According to an optimally tuned hybrid (PBE-based), KAg2PS4 (I-42m) has a tuned fraction of short-range exact exchange of 30.4 % and a spread Ω of the Wannier function used in the optimal tuning of 3.04 Å². At the an optimally tuned hybrid (PBE-based) level, La₃BiO₆ (R3̄) shows a tuned fraction of short-range exact exchange of 21.3 % and a spread Ω of the Wannier function used in the optimal tuning of 1.45 Å².